Computed values

We ran r²SCAN on an O atom (bonded to 1 In, 1 Ga and 1 Zn; 2.85 Å from the defect) at interstitial H (charge -1; as H on metal; nearest metals Zn at 1.8 Å, In at 2.0 Å, Zn at 2.1 Å, Ga at 3.1 Å and Ga at 3.4 Å) in amorphous InGaZnO4 (cooled at 3 K/ps) (remark: not checked against measurements; a learned potential made the glass; usually not the lowest form at this charge; includes a lasting rearrangement of the glass; without the cell's charged background, about 0.2 eV higher per unit of positive charge; with the core hole its sign may differ) and found that its initial-state O 1s binding-energy shift (relative to its element's mean in the defect-free film) is -0.27 eV and its initial-state O 1s binding-energy shift (relative to the same atom without the defect) is 0.09 eV.